compound, space group, case, functional, theoretical direct band gap [eV]
CuGa3As2Se2, "P-4m2, tetragonal", at 1.5 gigapascals, MS2, 0.280
cadmium beryllium zinc oxide (CdBeZn2O4), "I-42m, tetragonal", -, HSE, 2.714